1. Sc2Ge2SeS4 in P3m1: rVV10 (remark: doubtful: the cell and its end members may not have kept one structure) alloy formation enthalpy from the P-3m1 parent compounds Sc2Ge2Se5 and Sc2Ge2S5 16.05 meV per atom